First-principles data

Crystal  Space group  Case  Method  Remark  Highest optical phonon frequency at Γ [cm-1]  observed
Mg2ZnO3  I4/mmm  +1.6% uniaxial strain along [100], other dimensions held  LDA  without LO-TO splitting  569  -
B3P2As  P3m1  -  GGA-PBEsol  without LO-TO splitting  793  -
CdPbS2  P3m1, trigonal  using the CdHgS2 cell parameters  PET-OMat-S (machine-learned potential)  without LO-TO splitting  314  -
CdZnS2  R3m, rhombohedral  -1.5% (10-10) biaxial strain  Stillinger-Weber (force field)  without LO-TO splitting  464  -
monoclinic gallium sesquioxide  -  -  GGA-PBEsol  without LO-TO splitting  733  highest zone-centre phonon 772 cm⁻¹ (β, 298 K, Ag(10), highest Raman-active mode)
magnesium hafnate (MgHfO3)  Cmce, orthorhombic  -  MACE-MPA-0 (machine-learned potential)  without LO-TO splitting  672  -
SnGe3  P63mc, hexagonal  +1% biaxial strain in (0001), no Poisson relaxation  MACE-MPA-0 (machine-learned potential)  without LO-TO splitting  232  -
Lu6ZnInC2  P4/mmm, tetragonal  -  PET-MAD-S 1.6 (machine-learned potential)  without LO-TO splitting  525  -